BaNiCu₂ in R-3m by vdW-DF2 -> electronic density of states near the Fermi level (within about 0.4 eV) 0.633 states/eV per atom
HfTe₃ in P2₁/m by rev-vdW-DF2 -> electronic density of states near the Fermi level (within about 0.4 eV) 0.311 states/eV per atom
TiNi₆Ge in P4/mmm, neutral antisite Ge on the Ti sublattice (Ge_Ti), 32-atom simulation cell by DFT-r2SCAN -> electronic density of states near the Fermi level (within about 0.4 eV) 0.638 states/eV per atom
Cu₂Sb₂S₅, substitutional Cd on the Sb site (Cd_Sb) in a sheet, substituted fraction x = 1/8 by DFT (LDA) (remark: doubtful: the cells may differ in a second way, such as a distortion that only some of them made, so their differences needn't come from the stated change) -> electronic density of states near the Fermi level (within about 0.4 eV) 0.546 states/eV per atom
Ca₆VS₄O₄ in I4/mmm by DFT-PBEsol -> electronic density of states near the Fermi level (within about 0.4 eV) 0.204 states/eV per atom, electron spin polarization in an energy window around E_F 99.06 %, maximum atom-resolved spin moment 0.841 Bohr magnetons
InGa₄PN₃Sb in Cm by DFT-PBEsol (remark: doubtful) -> electronic density of states near the Fermi level (within about 0.4 eV) 0.118 states/eV per atom
Zr3InN in Cmcm by HISS -> electronic density of states near the Fermi level (within about 0.4 eV) 0.398 states/eV per atom
MgNi₂Si₂ in I4/mmm, substitutional Ge on the Si site (Ge_Si), substituted fraction x = 1/10 by DFT-PBEsol -> electronic density of states near the Fermi level (within about 0.4 eV) 0.482 states/eV per atom
Nb3Au in Pm-3n, Ge substituting for Au, 1 in 8 by DFT-r2SCAN -> electronic density of states near the Fermi level (within about 0.4 eV) 1.084 states/eV per atom
GaBPSb in Cm, substitutional Ge on the P site (Ge_P) (next to 1 B), substituted fraction x = 1/6 by DFT (LDA) -> electronic density of states near the Fermi level (within about 0.4 eV) 0.123 states/eV per atom
tetragonal SrRuO₃ in I4/mcm, substitutional Sc on the Ru site (Sc_Ru), substituted fraction x = 1/8 by DFT-r2SCAN -> electronic density of states near the Fermi level (within about 0.4 eV) 0.214 states/eV per atom, electron spin polarization in an energy window around E_F -82.74 %, total spin moment m_s of the cell 15 Bohr magnetons, maximum atom-resolved spin moment 1.448 Bohr magnetons
Cu2ZnAlTe4 in I-42m by r²SCAN+D3(BJ)-ATM -> electronic density of states near the Fermi level (within about 0.4 eV) 0.441 states/eV per atom
VAu₆Cu in Pmmm, substitutional Ag on the Cu site (Ag_Cu), substituted fraction x = 1/4 by HSE12 -> electronic density of states near the Fermi level (within about 0.4 eV) 0.286 states/eV per atom, total spin moment m_s of the cell 0.000 Bohr magnetons, maximum atom-resolved spin moment 2.636 Bohr magnetons
CoNiCu₅ in I4mm, substitutional Fe on the Ni site (Fe_Ni), substituted fraction x = 1/5 by DFT-r2SCAN -> electronic density of states near the Fermi level (within about 0.4 eV) 0.504 states/eV per atom, electron spin polarization in an energy window around E_F -41.58 %, total spin moment m_s of the cell 14.18 Bohr magnetons, maximum atom-resolved spin moment 3.056 Bohr magnetons
Mg2NiAg in P4/mmm, neutral Ni vacancy, 32-atom cell by DFT-HSE06 -> electronic density of states near the Fermi level (within about 0.4 eV) 0.317 states/eV per atom
ScAgZn₂ in F-43m, substitutional Pd on the Ag site (Pd_Ag), substituted fraction x = 1/8 by DFT-r2SCAN -> electronic density of states near the Fermi level (within about 0.4 eV) 0.415 states/eV per atom
Hf3ZrSe7Te in P3m1, Cl substituting for Se (site 5 of 7), 1 in 21 by revTPSS -> electronic density of states near the Fermi level (within about 0.4 eV) 0.263 states/eV per atom
Sr₂TiOsO₆ in Fm-3m, neutral missing O atom (v_O), 40-atom simulation cell by DFT-PBEsol -> electronic density of states near the Fermi level (within about 0.4 eV) 0.489 states/eV per atom
TaNb₅Mo₆ in Immm by DFT-HSE06 -> electronic density of states near the Fermi level (within about 0.4 eV) 0.597 states/eV per atom
TiAgAl₅ in Cm by DFT (LDA) -> electronic density of states near the Fermi level (within about 0.4 eV) 0.492 states/eV per atom
CaScPt2Al in I-4m2, neutral Al-on-Ca antisite, 25-atom cell by DFT-PBEsol -> electronic density of states near the Fermi level (within about 0.4 eV) 0.531 states/eV per atom
Hf₄AlC₂Se in P-6m2 by DFT-r2SCAN -> electronic density of states near the Fermi level (within about 0.4 eV) 0.227 states/eV per atom
YbPdPt₄ in Cmmm by LAK -> electronic density of states near the Fermi level (within about 0.4 eV) 0.659 states/eV per atom
Ga₄N₃As in Cm, substitutional Pb on the Ga site (Pb_Ga) (next to 3 N), substituted fraction x = 1/16 by DFT (LDA) -> electronic density of states near the Fermi level (within about 0.4 eV) 0.107 states/eV per atom